Computed values

tetragonal Rh2TaAl (P4/mmm, No. 123) was studied in DFT (r2SCAN), where its nearest neighbours (Rh–Al) equals 2.57 Å and its nearest neighbours (Rh–Ta) equals 2.79 Å.

orthorhombic ScNi6In6 (Immm, No. 71) was studied in DFT (r2SCAN), where its nearest neighbours (Ni–Ni) equals 2.61 Å, its nearest neighbours (Ni–In) equals 2.64 Å and its nearest neighbours (Sc–In) equals 2.87 Å.

Within r²SCAN+rVV10, triclinic VN3S2Cl2 (P-1, No. 2) is found to have a nearest neighbours (N–S) of 1.58 Å, a nearest neighbours (V–N) of 1.72 Å and a nearest neighbours (V–Cl) of 2.25 Å.

orthorhombic LiSrGe2 (Pnma, No. 62) was studied in DFT (r2SCAN), where its nearest neighbours (Ge–Ge) equals 2.47 Å, its nearest neighbours (Li–Ge) equals 2.64 Å and its nearest neighbours (Sr–Ge) equals 3.24 Å.

Within DFT (r2SCAN), Hf4ZrMnSb2 (I4/mcm) is found to have a nearest neighbours (Hf–Mn) of 2.75 Å, a nearest neighbours (Zr–Zr) of 2.76 Å and a nearest neighbours (Zr–Sb) of 2.91 Å.

Within DFT (r2SCAN), AlB2-type calcium disilicide is found to have a nearest neighbours (Si–Si) of 2.33 Å and a nearest neighbours (Ca–Si) of 3.18 Å.

tetragonal KEuPd2F8 (I422, No. 97) was studied in DFT (r2SCAN), where its nearest neighbours (Pd–F) equals 1.98 Å, its nearest neighbours (Eu–F) equals 2.38 Å and its nearest neighbours (K–F) equals 2.61 Å.

CuAl (P-6m2) was studied in DFT (r2SCAN), where its nearest neighbours (Cu–Al) equals 2.57 Å.

Within DFT (r2SCAN), orthorhombic Ba2CuGe3 (Fmmm, No. 69) is found to have a nearest neighbours (Cu–Ge) of 2.42 Å and a nearest neighbours (Ba–Ge) of 3.49 Å.

triclinic CeAuI6 (P-1, No. 2) was studied in r²SCAN+rVV10, where its nearest neighbours (Au–I) equals 2.71 Å and its nearest neighbours (Ce–I) equals 2.97 Å.

tetragonal YHgIn2 (P4/mmm, No. 123) was studied in DFT (r2SCAN), where its nearest neighbours (Hg–In) equals 3.23 Å and its nearest neighbours (Y–In) equals 3.23 Å.

orthorhombic AgSe2 (Pnnm, No. 58) was studied in DFT (r2SCAN), where its nearest neighbours (Se–Se) equals 2.31 Å and its nearest neighbours (Ag–Se) equals 2.75 Å.

tetragonal Ba2InUO6 (I4/m, No. 87) was studied in r²SCAN+U, where its nearest neighbours (U–O) equals 2.15 Å, its nearest neighbours (In–O) equals 2.17 Å and its nearest neighbours (Ba–O) equals 2.82 Å.

Within DFT (r2SCAN), orthorhombic Y2PdPt (Pmc21, No. 26) is found to have a nearest neighbours (Pd–Pt) of 2.89 Å, a nearest neighbours (Y–Pd) of 2.89 Å and a nearest neighbours (Y–Pt) of 2.89 Å.

orthorhombic Zr6IrPd5 (Immm, No. 71) was studied in DFT (r2SCAN), where its nearest neighbours (Zr–Pd) equals 2.79 Å and its nearest neighbours (Zr–Ir) equals 2.80 Å.

orthorhombic Ca3Cu2Al3 (Pnma, No. 62) was studied in DFT (r2SCAN), where its nearest neighbours (Cu–Al) equals 2.52 Å, its nearest neighbours (Ca–Al) equals 3.02 Å and its nearest neighbours (Ca–Cu) equals 3.08 Å.